First-principles data

| compound | space group | case | functional | remark | result |
|---|---|---|---|---|---|
| trigonal Ag2 Al1 Cu2 | P3m1, No. 156 | - | HSE06 hybrid DFT | - | heat of formation 0.01 eV atom⁻¹ |
| monoclinic Co5 Ga6 | C2/m, No. 12 | neutral Co-on-Ga antisite (Co_Ga) (12-fold site), 33-atom cell | DFT (PBEsol) | - | mean radial displacement of the defect's first coordination shell (positive outward) -0.030 Å; largest displacement magnitude among host-lattice atoms 0.093 Å |
| cubic Ba1 Si1 Sr1 | F4̄3m, No. 216 | neutral vacant Ba site (Va_Ba), 24-atom cell | N12 | doubtful | net spin magnetisation per cell 1.998 μ_B |
| (112̄0)-oriented rhombohedral F6 Mn1 Ni1 surface | R3̄, No. 148 | 12.4 Å film | r2SCAN meta-GGA | - | surface energy per unit area 1.15 J/m2 |
| cubic Ag1 Bi1 Sn1 | F4̄3m, No. 216 | Au dopant on an Ag site (Au_Ag), 12.5% Au | LAK | - | electronic density of states near the Fermi level (within about 0.4 eV) 0.411 states/eV per atom |
| BaIrAs2 | Cmcm | - | HSEsol | - | computed E_gap 0.00 eV |
| orthorhombic Cr1 In2 Se4 | Imma, No. 74 | neutral Cr-on-In antisite (Cr_In) (6-fold site), 28-atom cell | HSE12s | - | net spin magnetisation per cell 18.49 μ_B; largest atomic spin magnetic moment 3.652 μ_B |
| CsPbI3 | Cmcm | neutral Cs vacancy, 30-atom cell, from the pure elements | MACE-MPA-0+D3(BJ) (machine-learned potential) | - | energy of formation 3.52 eV |
| (101̄0)-oriented hexagonal Cu5 In1 surface | P6̄2m, No. 189 | 4.0 Å film | r2SCAN meta-GGA | - | mean nearest-neighbour (NN) spacing 2.491 Å; distance between the top and bottom atomic planes of the slab 2.478 Å; shortest nearest-neighbor distance 2.463 Å |
| tetragonal H1 Hf3 O8 Sr3 | I4, No. 79 | far pair | BEEF-vdW | doubtful: the moment doesn't fit the electron count, so bands are partly filled on this k-mesh | computed max. energy gap near E_F 3.535 eV; computed energy separation between the highest filled and lowest empty states 0.000 eV |
| HfPt4Se10 | P-3m1 | neutral Se interstitial, 45-atom cell, from the pure elements | rev-vdW-DF2 | doubtful: it includes the strain energy of another functional's geometry | energy of formation 1.63 eV |
| CoNi2Sn4 | R-3m | - | revTPSS | doubtful: it includes the strain energy of another functional's geometry | heat of formation -0.22 eV atom⁻¹ |